DFT-LDA predicts that a 2D sheet of ZrTiS$_{4}$ (P2/m) (number of layers: 1) has a calculated VBM–CBM gap of 0.35 eV.

OFR2 predicts that ScTi3Fe8 (R3m) (remark: doubtful) has an average DOS within approximately ±0.4 eV of the Fermi level of 0.789 states/eV per atom, a spin polarization near the Fermi level of -7.75 % and a largest local magnetic moment (spin contribution) of 2.106 μB.

DFT-LDA predicts that Cu replacing Co (Cu$_{\mathrm{Co}}$) in CsCl-type cobalt monosilicide (1 out of 16) has an average DOS within approximately ±0.4 eV of the Fermi level of 0.784 states/eV per atom, a spin polarization near the Fermi level of -3.95 %, a net magnetic moment of the simulation cell (spin only) of 1.332 μB and a largest local magnetic moment (spin contribution) of 0.168 μB.

r2SCAN+rVV10 gives Mo substituting for W (site 4 of 4) in W2SSe3 (P3m1) (1 in 12) a lattice parameter a of 3.266 Å, a unit-cell parameter c of 25.95 Å, an average distance from the dopant site to its 6 nearest neighbors of 2.523 Å and a relative change in volume per atom of -0.032 %.